First-principles data

We ran PBEsol on CaOF (space group C2/m) and found that its shear modulus (Hill average) is 43.44 GPa, its Young's modulus (Hill average) is 112.7 GPa, its Poisson's ratio (Hill average) is 0.297, its longitudinal speed of sound in a polycrystal is 6.846 km/s and its transverse speed of sound in a polycrystal is 3.678 km/s.
When Hf2V3Co (space group R-3m) is calculated with MACE-MPA-0 (machine-learned potential), the shear modulus (Hill average) is 49.30 GPa, the Young's modulus (Hill average) is 133.6 GPa, the elastic constant C11 is 209.3 GPa, the elastic constant C12 is 118.5 GPa, the elastic constant C13 is 121.1 GPa and the elastic constant C33 is 251.7 GPa.